Calculated properties

At the DFT-PBEsol level, the (010) facet of monoclinic La3In2Ga2 (#12) (10.4 Å film) shows a work function of 3.14 eV.
At the DFT (r2SCAN) level, tetragonal RuIr3 (#139) shows a lattice constant a of 3.826 Å and a lattice constant c of 7.657 Å.
At the vdW-DF3-opt1 level, a neutral native Te interstitial in orthorhombic Hg7ZnTe8 (#38) (32-atom cell) (remark: doubtful: the cell, or its vacuum, may be too small for this result) shows a theoretical gap between filled and empty levels of 0.000 eV.
According to MACE-MPA-0 (machine-learned potential), a Sb substitutional on Pd in B2 PdAl (1 in 16) has a substitution energy of 3.59 eV.
According to PET-MAD-S 1.6 (machine-learned potential), tetragonal Ti2Mo2Ru (#139) has a shear modulus (Hill average) of 82.55 GPa, a Young's modulus (Hill average) of 212.1 GPa, an elastic constant C11 of 321.3 GPa, an elastic constant C12 of 82.76 GPa, an elastic constant C13 of 93.59 GPa and an elastic constant C33 of 297.0 GPa.
At the TASK level, monoclinic RuAsSe (#14) shows a theoretical band gap of 0.75 eV.
According to DFT-PBEsol, monoclinic Cu4ZnAl (#12) (remark: without LO-TO splitting) has a highest zone-center phonon frequency of 320 cm⁻¹.
At the TASK level, a Mo substitutional on Ta in tetragonal KNaLaTaO5 (#129) (1 in 4) shows a net spin moment of the cell of 1 μB and a largest spin moment on one atom of 0.878 μB.
According to DFT-PBEsol, the (100) facet of orthorhombic MnB (#63) (8.7 Å film) has a net magnetic moment of 0.88 μB per atom.
According to DFT (LDA), monoclinic La2YScO6 (#6) has a theoretical widest gap near the Fermi level of 3.627 eV and a theoretical gap between filled and empty levels of 3.627 eV.
According to CAM-B3LYP, Hf substituting for Nb in fergusonite LaNbO4 (C2/c) (1 in 4) has a net spin moment of the cell of 1 μB and a largest spin moment on one atom of 0.476 μB.
According to DFT-PBEsol, a neutral Al monovacancy (site 7 of 7) in rhombohedral Al7P6As (#160) (56-atom cell) (remark: doubtful: the moment doesn't fit the electron count, so bands are partly filled on this k-mesh) has a theoretical widest gap near the Fermi level of 0.758 eV and a theoretical gap between filled and empty levels of 0.000 eV.